Crystal; Space group; Functional; Result
Sc5Pd2Bi; I4/mcm; r²SCAN; "closest Sc–Pd contact distance 2.81 angstrom; closest Sc–Bi contact distance 3.10 angstrom"
C26H20FeN10O4S2; P-1; r²SCAN+rVV10; closest Fe–N contact distance 2.04 angstrom
Pd4PtAu7; P-3m1; r²SCAN; "closest Pd–Au contact distance 2.82 angstrom; minimum Pt–Pt interatomic distance 2.86 angstrom"
ZnGa4Al2; P21/m; r²SCAN; "closest Zn–Ga contact distance 2.50 angstrom; minimum Ga–Ga interatomic distance 2.51 angstrom; closest Ga–Al contact distance 2.69 angstrom; closest Zn–Al contact distance 2.76 angstrom"
Fr2Pd3Po4; Fmmm; r²SCAN+rVV10; "closest Pd–Po contact distance 2.71 angstrom; closest Fr–Po contact distance 4.04 angstrom"
LaYNi10; Pmmm; r²SCAN; "minimum Ni–Ni interatomic distance 2.40 angstrom; closest Y–Ni contact distance 2.80 angstrom; closest La–Ni contact distance 2.85 angstrom"
BaCuAl2; Cmcm; r²SCAN; "closest Cu–Al contact distance 2.49 angstrom; closest Ba–Cu contact distance 3.43 angstrom"
Sn3Bi2As6; R3m; r²SCAN+rVV10; "minimum As–As interatomic distance 2.65 angstrom; closest Sn–As contact distance 2.74 angstrom; closest Bi–As contact distance 2.83 angstrom"
Nb5RuIr4; P4/mmm; r²SCAN; "closest Nb–Ru contact distance 2.75 angstrom; closest Nb–Ir contact distance 2.80 angstrom"
LaSc2Ru; P4/mmm; r²SCAN; "closest Sc–Ru contact distance 2.76 angstrom; minimum La–La interatomic distance 3.27 angstrom"
ScGa5Al; P4/mmm; r²SCAN; "closest Ga–Al contact distance 2.61 angstrom; minimum Ga–Ga interatomic distance 2.77 angstrom; closest Sc–Ga contact distance 2.89 angstrom"
Sc2O2Se; I4/mmm; r²SCAN; "closest Sc–O contact distance 2.07 angstrom; closest Sc–Se contact distance 3.13 angstrom"